{"formula": "MoC", "case": "thin film exposing the (11-20) face, thickness ≈ 7 Å, P substituted for the outermost C", "xc": "DFT (PBEsol)", "mean distance to the closest neighbouring atom [Å]": 2.205, "height difference Δz between the highest and lowest atoms [Å]": 6.568, "nearest-neighbour separation between a substitutional atom and the host film [Å]": 2.440}
{"formula": "ZrHf3N4(11-20) surface", "sg": "R-3m, rhombohedral", "case": "8.0 Å thin film", "xc": "DFT (PBE)", "mean distance to the closest neighbouring atom [Å]": 2.173, "extent of the slab's atomic coordinates along the surface normal [Å]": 6.504, "minimum nearest-neighbour distance [Å]": 2.114}
{"formula": "V2B3(001) surface", "sg": "Cmcm, orthorhombic", "case": "7.5 Å thin film", "xc": "DFT (PBE)", "mean distance to the closest neighbouring atom [Å]": 1.924, "extent of the slab's atomic coordinates along the surface normal [Å]": 5.991, "minimum nearest-neighbour distance [Å]": 1.699}
{"formula": "GeBiSbTe4", "sg": "R3m, rhombohedral", "case": "2D form, 2 monolayers", "xc": "rVV10", "mean distance to the closest neighbouring atom [Å]": 3.044, "height difference Δz between the highest and lowest atoms [Å]": 25.54, "average interlayer distance d [Å]": 14.18}
{"formula": "karrooite (MgTi2O5)", "sg": "Cmcm", "case": "(001) surface, 10.1 Å film", "xc": "DFT (PBE)", "mean distance to the closest neighbouring atom [Å]": 1.853, "extent of the slab's atomic coordinates along the surface normal [Å]": 9.071, "minimum nearest-neighbour distance [Å]": 1.688}
{"formula": "SbGaSe2Te", "sg": "R3m, rhombohedral", "case": "2D form, 3 monolayers", "xc": "PBE+D3(BJ)", "mean distance to the closest neighbouring atom [Å]": 2.758, "height difference Δz between the highest and lowest atoms [Å]": 25.45, "average interlayer distance d [Å]": 9.421}
{"formula": "B2 CoHf(110) surface", "case": "8.8 Å thin film", "xc": "DFT (PBEsol)", "mean distance to the closest neighbouring atom [Å]": 2.562, "extent of the slab's atomic coordinates along the surface normal [Å]": 6.613, "minimum nearest-neighbour distance [Å]": 2.488}
{"formula": "CoB", "case": "thin film exposing the (010) face, thickness ≈ 11 Å, C substituted for the outermost B", "xc": "DFT (PBEsol)", "mean distance to the closest neighbouring atom [Å]": 1.924, "height difference Δz between the highest and lowest atoms [Å]": 8.934, "nearest-neighbour separation between a substitutional atom and the host film [Å]": 1.811}
{"formula": "B2 RuTi(110) surface", "sg": "Pm-3m, cubic", "case": "6.5 Å thin film", "xc": "DFT (PBE)", "mean distance to the closest neighbouring atom [Å]": 2.621, "extent of the slab's atomic coordinates along the surface normal [Å]": 4.339, "minimum nearest-neighbour distance [Å]": 2.581}
{"formula": "Sn2Ge6S3Se5", "sg": "Pm, monoclinic", "case": "2D form, 2 monolayers", "xc": "rev-vdW-DF2", "mean distance to the closest neighbouring atom [Å]": 2.542, "height difference Δz between the highest and lowest atoms [Å]": 19.39, "average interlayer distance d [Å]": 11.10}
{"formula": "AuPt3(111) surface", "sg": "Pm-3m, cubic", "case": "11.6 Å thin film", "xc": "DFT (PBE)", "mean distance to the closest neighbouring atom [Å]": 2.812, "extent of the slab's atomic coordinates along the surface normal [Å]": 9.601, "minimum nearest-neighbour distance [Å]": 2.801}
{"formula": "CrNaSe2(11-20) surface", "sg": "R-3m, rhombohedral", "case": "7.6 Å thin film", "xc": "DFT (PBE)", "mean distance to the closest neighbouring atom [Å]": 2.575, "extent of the slab's atomic coordinates along the surface normal [Å]": 5.827, "minimum nearest-neighbour distance [Å]": 2.420}
{"formula": "Al4NiPtCo2(110) surface", "sg": "P4/mmm, tetragonal", "case": "4.0 Å thin film", "xc": "DFT (PBEsol)", "mean distance to the closest neighbouring atom [Å]": 2.469, "extent of the slab's atomic coordinates along the surface normal [Å]": 2.125, "minimum nearest-neighbour distance [Å]": 2.449}
{"formula": "tetragonal scheelite VBiO4(001) surface", "case": "5.8 Å thin film", "xc": "r2SCAN meta-GGA", "mean distance to the closest neighbouring atom [Å]": 1.816, "extent of the slab's atomic coordinates along the surface normal [Å]": 4.566}
{"formula": "alpha-SnO", "sg": "P4/nmm, tetragonal", "case": "2D form, 3 monolayers", "xc": "PBE+D3(BJ)", "mean distance to the closest neighbouring atom [Å]": 2.245, "height difference Δz between the highest and lowest atoms [Å]": 11.95, "average interlayer distance d [Å]": 4.797}
{"formula": "AgAu2(0001) surface", "sg": "P-3m1, trigonal", "case": "7.0 Å thin film", "xc": "r2SCAN meta-GGA", "mean distance to the closest neighbouring atom [Å]": 2.893, "extent of the slab's atomic coordinates along the surface normal [Å]": 4.736, "minimum nearest-neighbour distance [Å]": 2.893}
{"formula": "HfGeO4", "sg": "Cmmm", "case": "(100) surface, 9.7 Å film", "xc": "DFT-LDA", "mean distance to the closest neighbouring atom [Å]": 1.890, "extent of the slab's atomic coordinates along the surface normal [Å]": 9.054, "minimum nearest-neighbour distance [Å]": 1.788}
{"formula": "Co2PBr(11-20) surface", "sg": "P-6m2, hexagonal", "case": "6.4 Å thin film", "xc": "DFT (PBEsol)", "mean distance to the closest neighbouring atom [Å]": 2.194, "extent of the slab's atomic coordinates along the surface normal [Å]": 5.880, "minimum nearest-neighbour distance [Å]": 2.121}
{"formula": "CuO(101) surface", "sg": "P4_2/mmc, tetragonal", "case": "5.1 Å thin film", "xc": "DFT (PBE)", "mean distance to the closest neighbouring atom [Å]": 1.863, "extent of the slab's atomic coordinates along the surface normal [Å]": 3.580, "minimum nearest-neighbour distance [Å]": 1.836}
{"formula": "LaCu2Si2", "sg": "I4/mmm", "case": "(100) surface, 6.2 Å film", "xc": "DFT (PBE)", "mean distance to the closest neighbouring atom [Å]": 2.543, "extent of the slab's atomic coordinates along the surface normal [Å]": 4.352, "minimum nearest-neighbour distance [Å]": 2.383}
{"formula": "Bi2OSe2", "sg": "P4/nmm", "case": "(100) surface, 8.1 Å film", "xc": "DFT (PBEsol)", "mean distance to the closest neighbouring atom [Å]": 2.469, "extent of the slab's atomic coordinates along the surface normal [Å]": 6.560, "minimum nearest-neighbour distance [Å]": 2.122}
{"formula": "Sr2AgO4", "sg": "I4/mmm", "case": "(001) surface, 12.5 Å film", "xc": "DFT (PBE)", "mean distance to the closest neighbouring atom [Å]": 2.190, "extent of the slab's atomic coordinates along the surface normal [Å]": 10.38, "minimum nearest-neighbour distance [Å]": 2.049}
{"formula": "beta-MnO2(001) surface", "sg": "P4_2/mnm, tetragonal", "case": "4.3 Å thin film", "xc": "DFT (PBE)", "remark": "not the ground state", "mean distance to the closest neighbouring atom [Å]": 1.807, "extent of the slab's atomic coordinates along the surface normal [Å]": 2.932, "minimum nearest-neighbour distance [Å]": 1.781}
{"formula": "WSeTe", "sg": "P-3m1, trigonal", "case": "2D form, 3 monolayers", "xc": "rVV10", "mean distance to the closest neighbouring atom [Å]": 2.645, "height difference Δz between the highest and lowest atoms [Å]": 17.29, "average interlayer distance d [Å]": 6.878}
{"formula": "Ta2VC3", "sg": "Immm", "case": "(010) surface, 8.7 Å film", "xc": "DFT (PBEsol)", "mean distance to the closest neighbouring atom [Å]": 2.080, "extent of the slab's atomic coordinates along the surface normal [Å]": 6.676, "minimum nearest-neighbour distance [Å]": 1.968}
{"formula": "In3Al2AsSb4", "sg": "R3m", "case": "(11-20) surface, 4.4 Å film", "xc": "DFT (PBEsol)", "mean distance to the closest neighbouring atom [Å]": 2.636, "extent of the slab's atomic coordinates along the surface normal [Å]": 3.116, "minimum nearest-neighbour distance [Å]": 2.412}
{"formula": "HfY2GeO7(010) surface", "sg": "Cm, monoclinic", "case": "9.3 Å thin film", "xc": "DFT (PBEsol)", "mean distance to the closest neighbouring atom [Å]": 1.903, "extent of the slab's atomic coordinates along the surface normal [Å]": 8.161, "minimum nearest-neighbour distance [Å]": 1.737}
{"formula": "WGeSi", "sg": "P4/mmm", "case": "(110) surface, 4.6 Å film", "xc": "DFT (PBEsol)", "mean distance to the closest neighbouring atom [Å]": 2.569, "extent of the slab's atomic coordinates along the surface normal [Å]": 3.084, "minimum nearest-neighbour distance [Å]": 2.518}
{"formula": "MoLiC2(11-20) surface", "sg": "R-3m, rhombohedral", "case": "4.6 Å thin film", "xc": "r2SCAN meta-GGA", "mean distance to the closest neighbouring atom [Å]": 2.040, "extent of the slab's atomic coordinates along the surface normal [Å]": 3.293, "minimum nearest-neighbour distance [Å]": 1.949}
{"formula": "CdTe(110) surface", "case": "11.5 Å thin film", "xc": "DFT (PBEsol)", "mean distance to the closest neighbouring atom [Å]": 2.767, "extent of the slab's atomic coordinates along the surface normal [Å]": 9.576, "minimum nearest-neighbour distance [Å]": 2.746}
{"formula": "CaPd2Ge2", "sg": "I4/mmm", "case": "(100) surface, 8.7 Å film", "xc": "DFT (PBE)", "mean distance to the closest neighbouring atom [Å]": 2.608, "extent of the slab's atomic coordinates along the surface normal [Å]": 6.941, "minimum nearest-neighbour distance [Å]": 2.471}
{"formula": "HfTaTe4", "sg": "P2/m", "case": "sheet, 1 layer", "xc": "PBE+D3(BJ)", "mean distance to the closest neighbouring atom [Å]": 2.819, "height difference Δz between the highest and lowest atoms [Å]": 3.664, "cell parameter a [Å]": 3.759, "lattice parameter b [Å]": 6.524}